Computed values

| compound | space group | case | functional | remark | result |
|---|---|---|---|---|---|
| amorphous SiO2 with 4.1 OH per nm² | - | MoCl5 adsorbed on a full inhibitor layer of tris(dimethylamino)(methyl)silane (bound by SiMe(NMe2)3 + H* → SiC5H15N2* + C2H7N; 1.4 per nm²), 1.45 nm² cell | transition-state theory on optB88-vdW//r²SCAN+rVV10 | not checked against measurements; one patch of a glass that a learned potential made; the adsorbed precursor is ionized, so this holds only at about one per cell; the slab has a lower form; with estimated vibrations | Arrhenius activation energy for molecular desorption (400 °C) 0.84 eV; log10 of the rate coefficient for molecular desorption in s⁻¹ at 250 °C 8.5; log10 of the rate coefficient for molecular desorption in s⁻¹ at 400 °C 10.3; log10 of the rate coefficient for molecular desorption in s⁻¹ at 550 °C 11.4 |
| wurtzite-type Al₀.₆₇Sc₀.₃₃N containing 4.17 at.% substitutional arsenic on an anion basis | - | 0 GPa, Al₃₂Sc₁₆N₄₆As₂ quasirandom supercell, single configuration | r²SCAN+rVV10 | - | mean Z* of As normal to the c axis -1.73 e; average Born effective charge of As along the c axis -3.05 e |
| gas-phase ion-pair formation e⁻ + Y(EtCp)3 → Y(EtCp)2⁺ (rearranged) + EtCp⁻ + e⁻ | - | - | PBE0-D3(BJ)//ωB97X-D3(BJ) | not checked against measurements | minimum energy thermochemically required for the reaction at 0 K 6.54 eV |
| dissociation of adsorbed CH₂CHCCH into adsorbed CH₂CHCC and H on Cu(111) | - | - | harmonic transition-state theory on r²SCAN+rVV10//rev-vdW-DF2 | the same calculation in rev-vdW-DF2 missed its lab check on barriers | log10(k_f/s⁻¹) at 200 °C -1.2; log10(k_f/s⁻¹) at 300 °C 1.6; log10(k_f/s⁻¹) at 400 °C 3.6; log10 of the reverse reaction rate per site in s⁻¹ at unit coverages and 300 °C 3.6; log10 of the reaction probability per gas-surface collision at 300 °C -0.2 |
| amorphous mixed oxide of indium, gallium and zinc in the atomic proportions 1:1:2 | - | Zn atom (bonded to 4 O at 1.92 to 2.01 Å), quenched, defect-free, sample ID 2 | HSE06 on r²SCAN geometries | such values missed their lab check; a learned potential made the glass | ⁶⁷Zn quadrupolar coupling constant C_Q 21.5 MHz |
| amorphous HfO₂ surface with an OH density of 6.7 nm⁻² | - | reaction InMe3 → InMe2* + Me* (InMe3 = trimethylindium), 10 Pa gas pressure, 1.19 nm² cell | transition-state theory on r²SCAN+rVV10 | this method missed its lab check on sticking probabilities; one patch of a glass that a learned potential made; the saddle may be that of another motion; with estimated vibrations | log10 of the pre-exponential factor for the reaction from the adsorbed state in s⁻¹ at 250 °C 12.5; base-10 logarithm of the unimolecular rate constant from the adsorbed state in s⁻¹ at 250 °C 9.8 |
| H loss from cyclo[C(CHCH)CHCHCHCH]* to the surface, giving cyclo[C(CHC)CHCHCHCH]* + H*, on Ni(111) | - | - | r²SCAN+rVV10//rev-vdW-DF2 | not checked against measurements | energy of reaction with all species adsorbed separately 0.05 eV |
| bimolecular gas-phase addition step H₂ + MoO₂Cl₂ → MoH(O)(OH)Cl₂ | - | - | ωB97X-D3(BJ) | - | Δ_rS(298 K, 1 bar) -109.7 J/(mol K); reaction zero-point energy change ΔE_ZPE 21.3 kJ mol⁻¹ |
| Rh | Fm3̄m, #225 | freestanding (100) thin film (t = 1.14 nm), 6 monolayers, 300 K, transport along [001] | PBEsol on rescaled r²SCAN geometries | not checked against measurements | ballistic-limit G/W 28.2 G₀/nm; ballistic conductance normalised to cross-sectional area 1.93 ×10¹⁵ S/m²; area-normalized ballistic conductance relative to bulk 0.805; conductivity relative to bulk at the same constant relaxation time 0.634 |
| Ca₄Rh₃H₁₂ | Im3̄m, #229 | r2SCAN-relaxed structure | LAK | - | ballistic conductance per unit area across the (001) plane 0.321 ×10¹⁵ S/m²; ballistic conductance per unit area across the (110) plane 0.395 ×10¹⁵ S/m²; ballistic conductance per unit area across the (111) plane 0.439 ×10¹⁵ S/m² |
| gaseous Fe(C2H4)(CO)3 | - | name: tricarbonyl(ethylene)iron | ωB97X-D3(BJ) | a ground state's spin is unsure | net atomic charge of iron in the Hirshfeld scheme 0.01 e; Hirshfeld charge of the ethene ligand 0.07 e; min. signed Hirshfeld charge on one CO ligand -0.05 e; Hirshfeld charge of the most positive CO ligand -0.02 e; spin population (Hirshfeld) of the iron atom 1.83; Hirshfeld spin population on the ethylene ligand 0.12 |
| amorphous Ga2O3 | - | O atom (bonded to 3 Ga; 3.85 Å from the defect) at an O vacancy (charge 0; the missing O was bonded to 3 Ga; nearest metals Ga at 1.7 Å, Ga at 1.9 Å, Ga at 3.1 Å, Ga at 3.2 Å and Ga at 3.7 Å) | r2SCAN | such values missed their lab check; a learned potential made the glass; includes a lasting rearrangement of the glass | electric quadrupole coupling constant C_Q of the O-17 nucleus 5.98 MHz; electric field gradient asymmetry parameter 0.17 |
| Si-doped tetragonal ZrO₂ (P42/nmc) with 12.5% of the cation sites substituted | - | 0 GPa, Zr₂₈Si₄O₆₄ quasirandom supercell, single configuration | PBEsol | the same calculation in r2SCAN+rVV10 missed its lab check; the monoclinic phase is strongly distorted; a more distorted form of the stress-free monoclinic phase is lower; the tetragonal cell is distorted, and is tetragonal only on average | ΔE relative to the monoclinic phase -49.2 meV per formula unit |
| periclase (MgO) | - | Hf on the Mg site (HfMg), ground-state structure at each charge state q | DD-r²SCAN | the supercell may bias an open shell's anisotropy; not checked against measurements | biaxial strain coefficient of the defect formation energy ((001) plane, tensile positive), lowest value over all orientations, charge state +1, Fermi energy at the valence-band edge -172 meV/%; maximum dE_f/dε over defect orientations for biaxial tensile strain in the (001) plane, q = +1, E_F at the VBM -121 meV/%; strain derivative of the defect formation energy for uniaxial stress along [110] (tensile strain positive), charge state +1, E_F at the VBM, minimum over defect orientations -80 meV/%; upper limit over orientations of the formation energy vs. tensile strain slope, uniaxial stress along [110], charge +1, Fermi energy at the valence band edge -57 meV/% |
| wurtzite GaN with Zn on 16.7% of the cation sites and Zr on 16.7% of the cation sites | - | (0001) film at -2% biaxial strain, one quasi-random Ga32Zn8Zr8N48 cell, single domain | LDA | not checked against measurements | piezoelectric stress constant e33 1.38 C/m²; piezoelectric stress constant e31 -0.68 C/m²; piezoelectric stress constant e15 -0.43 C/m²; e31,eff of a substrate-clamped thin film -1.25 C/m² |
| non-crystalline HfO₂ layer over a non-crystalline InGa₃Zn₂O₈ underlayer | - | O atom (bonded to 1 Zn at 2.06 Å and 3 Hf at 2.15 to 2.20 Å; 4.7 Å from the defect's centre; 2.6 Å into the amorphous HfO2 from the interface) at an O vacancy (charge +2; 5.8 Å into the amorphous HfO2 from the interface) in a stack | PBEsol ΔSCF on HSE06 geometries | atoms' shifts narrowly missed their lab check; one small model of the interface; includes this model's interface dipole | O 1s binding energy shift relative to the average inside the defect-free amorphous InGa₃Zn₂O₈ 0.19 eV; initial-state O 1s CLS vs. the mean line of the defect-free a-InGa₃Zn₂O₈ interior 0.18 eV; final-state relaxation component of the oxygen 1s photoemission shift from the average line inside the amorphous InGa₃Zn₂O₈ before the defect is introduced 0.01 eV |
| Al + La system (two neutral atoms in free space) | - | lowest-energy electronic solution found, vs. two non-interacting atoms | scalar-relativistic PBE0 | not checked against measurements | interaction energy at a separation of 2 Å 1.589 eV; interaction energy at a separation of 2.2 Å -0.229 eV; interaction energy at a separation of 2.4 Å -1.123 eV |
| Mo(110) bearing 3.6 terrace Cl per nm² | - | etch step *MoCl3 + *Cl → MoCl4(g) (the Mo is an adatom, and takes Cl from the terrace), 1.12 nm² surface cell | RPBE//r²SCAN+rVV10 | not checked against measurements | activation energy barrier 0.40 eV |
| gas-phase electron-impact dissociative ionization e + AlFBr → AlF⁺ + Br + 2e | - | - | r²SCAN-D4//ωB97X-D3(BJ) | not checked against measurements | minimum energy thermochemically required for the reaction at 0 K 12.00 eV |
| a-In-Ga-O (cation ratio In:Ga = 1:1) | - | O atom (bonded to 3 In and 1 Ga; 3.60 Å from the defect) at an O vacancy (charge 0; the missing O was bonded to 3 In; nearest metals In at 1.7 Å, In at 1.9 Å, In at 2.6 Å, Ga at 3.4 Å and Ga at 3.5 Å) | LAK on r²SCAN geometries | such values missed their lab check; a learned potential made the glass | electric quadrupole coupling constant C_Q of the O-17 nucleus 1.76 MHz |
| single Pb impurity in porous organosilicate glass (SiCOH) with methyl groups numbering two-thirds of the Si atoms | - | Fermi energy at midgap | r2SCAN | not checked against measurements; the glass is a bond-switching model; a higher charge may be more stable | q of the most stable charge state 1 e |
| gaseous W(CO)5(OH2) | - | name: aquapentacarbonyltungsten | ωB97M-V without VV10//ωB97X-D3(BJ) | not checked against measurements | static electronic polarizability (α_xx + α_yy + α_zz)/3 20.6 Å^3 |
| amorphous Si3N4 with 4.3 NH2 and 4.3 NH per nm² | - | reaction Mo(MeCp)(CO)2(NO) → Mo(MeCp)(CO)(NO)* + CO (Mo(MeCp)(CO)2(NO) = dicarbonyl(methylcyclopentadienyl)(nitrosyl)molybdenum) at a full inhibitor layer of acetic acid (bound by AcOH + NH2* → C2H3O2* + NH3; 4.3 per nm²), 1.16 nm² cell, gas at 10 Pa | transition-state theory on rev-vdW-DF2//r²SCAN+rVV10 | not checked against measurements; an unconfirmed saddle; its edge-sharing tetrahedra may be unusually reactive; one patch of a glass that a learned potential made; the slab has a lower form; with estimated vibrations | base-10 logarithm of the unimolecular rate constant from the adsorbed state in s⁻¹ at 250 °C -14.1 |
| reaction Hacac* → acac* + H* on Al/Sc-terminated Al3Sc(111) | - | Hacac: acetylacetone (enol), acac: acetylacetonate | optB88-vdW//rev-vdW-DF2 | the same calculation in rev-vdW-DF2 missed its lab check | E_a from the adsorbed reactant 0.49 eV; transition-state energy relative to the gas-phase reactant -1.32 eV |
| clean Ru(0001) | - | reaction Ru(tmm)(CO)3 → Ru(tmm)(CO)2* + CO* (Ru(tmm)(CO)3 = tricarbonyl(trimethylenemethane)ruthenium) at a full inhibitor layer of pyridine (bound by pyridine → pyridine*; 2.5 per nm²), 1.57 nm² supercell | rev-vdW-DF2//r²SCAN+rVV10 | not checked against measurements; the inhibitors move aside, over an unknown barrier | ΔE_r for forming the adsorbed products from the non-interacting reactants -0.61 eV |
| cleavage of the Ti–O bond by aqueous H₂PO₄⁻ in the Ti(OH)₃-OTi(OH)₃ cluster model of TiO₂ | - | microsolvated by 3 extra waters, 1 mol/L etchant, metal binds the entering ligand first | PBE0-D3(BJ)/SMD//B3LYP-D4 | this method missed its lab check; the change with temperature is unreliable; the metal has fewer neighbors than in many solids, so may react far more easily than its film; the metal may hold too few waters; ωB97M-V's barriers on metals are below measured ones; forms with a further bridge, which can be much lower, were left out | log10 k (Eyring, per bond, k in s⁻¹, 80 °C, 1 M etchant) 4.8; log10 k (Eyring, per bond, k in s⁻¹, 160 °C, 1 M etchant) 6.1 |
| clean Si(100)-p(2×2) surface with asymmetric dimers | - | O atom (bonded to N) of intact adsorbed N2O, 0.85 nm⁻² coverage | PBEsol ΔSCF on r²SCAN+rVV10 geometries | at best metastable, as a reacted form is lower; less sure, as electrons probably drifted into a level that the hole pulls down | O 1s BE (vs. E_vac of the adsorbate-free surface, one-point calibration to experiment) 535.93 eV |
| amorphous Ta₂O₅ surface with an OH density of 4.7 nm⁻² | - | reaction O-H* + MoO2Cl2 → O-MoO2Cl* + HCl at a full inhibitor layer of butylphosphonic acid (bound by BuPO3H2 + OH* → PC4H10O3* + H2O; 4.7 per nm²), less one molecule per cell,, 10 Pa gas pressure, 1.27 nm² cell | transition-state theory on r²SCAN+rVV10 | not checked against measurements; one patch of a glass that a learned potential made; the reference layer relaxed to a lower form; the slab has a lower form; with estimated vibrations | E_a(from adsorbed state, 400 °C) in the Arrhenius rate law 1.92 eV; log10 of the pre-exponential factor for the reaction from the adsorbed state in s⁻¹ at 400 °C 13.2; base-10 logarithm of the unimolecular rate constant from the adsorbed state in s⁻¹ at 400 °C -1.1; log10 of the back-reaction rate constant in s⁻¹ at 400 °C 7.4; log10 of the reaction probability per surface collision at 400 °C -10.0 |
| am-InGaZnO₄ | - | Ga atom (bonded to 4 O; 3.28 Å from the defect) at interstitial H (charge -1; as H on metal; nearest metals Zn at 1.6 Å, Zn at 1.7 Å, In at 3.2 Å, In at 3.2 Å and Ga at 3.3 Å) | LAK on r²SCAN geometries | such values missed their lab check; a learned potential made the glass; usually not the lowest form at this charge | ⁷¹Ga C_Q -11.1 MHz |
| elementary step SiCl₂N(CH₃)₂* → N(CH₃)₂* + SiCl₂* over the Si termination of hexagonal MoSi₂(101̄1) | - | - | harmonic transition-state theory on RPBE//rev-vdW-DF2 | no saddle was found on the path | log10(k_f/s⁻¹) at 200 °C 9.6; log10(k_f/s⁻¹) at 300 °C 10.4; log10(k_f/s⁻¹) at 400 °C 11.1; log10 of the reverse reaction rate per site in s⁻¹ at unit coverages and 300 °C 6.6 |
| C in place of one Si atom in the top plane of the Co/Si-terminated CoSi(100) surface | - | - | r²SCAN+rVV10 on rescaled rev-vdW-DF2 geometries | the same calculation in rev-vdW-DF2 missed its lab check on pure metals; the slab may have a lower magnetic state | solute segregation energy (zero at the corresponding site 4.4 Å deep, negative where this site is more stable) -1.37 eV |
| argutite (GeO₂) | - | Mo on the Ge site (MoGe), ground-state structure at each charge state q | DD-r²SCAN | not checked against measurements | defect relaxation volume in charge state +1 at E_F = E_VBM 5.3 Å^3; relaxation volume in charge state +1 with the Fermi level at the conduction band minimum 13.7 Å^3 |